First-principles data

Formula, System, Functional, Remark, Result
bond-switch-generated a-SiO2 of normal density, "reaction Si-O + HCl → Si-Cl + H-O of one molecule with one Si-O bond, for one 1.62 Å Si–O bond chosen for its low-energy transition state, attacked Si coordinated by 4 O, leaving O by 2 Si, Si–O–Si angle 122°", r2SCAN+rVV10, "barely checked against measurements; the glass is a bond-switching model; probably about 0.2 eV too low, to judge by coupled cluster on molecules; the attacked bond doesn't fully break", transition-state energy (relative to the free gas and the empty glass) 0.47 eV; activation barrier (from the molecule's lowest state beside the bond) 0.60 eV
GeS2 (amorphous), "reaction Ge-S + HCl → Ge-Cl + H-S of one molecule with one Ge-S bond, lowest identified by screening such bonds", rev-vdW-DF2 on r2SCAN+rVV10 geometries, "barely checked against measurements; a learned potential made the glass; probably about 0.2 eV too low, to judge by coupled cluster on molecules; the molecule may have easier ways to react; the attacked bond doesn't fully break", transition-state energy (relative to the free gas and the empty glass) -0.10 eV
HfSiO4 (amorphous), "reaction Si-O + CH3OH → Si-OCH3 + H-O of one molecule with one Si-O bond, at a single typical bond 1.63 Å long, where the attacked silicon has 4 Si–O bonds and the leaving oxygen has 1 O–Si and 1 O–Hf bonds 137° apart", rev-vdW-DF2 on r2SCAN+rVV10 geometries, "barely checked against measurements; a learned potential made the glass; other bonds change too; probably about 0.2 eV too low, to judge by coupled cluster on molecules; the search is unsure in glasses with a metal; the highest of 2 saddles; the attacked bond doesn't fully break; a higher saddle may lie on the way", transition-state energy (relative to the free gas and the empty glass) 2.19 eV